DFT results

Q: What does PBEsol give for ZnSiN2 in I-42d (-0.5% biaxial strain in the (001) plane)?
A: The calculated energy gap is 3.29 eV.

Q: What does HSE06 give for hexagonal Fe3Sn?
A: The calculated energy gap is 0.00 eV.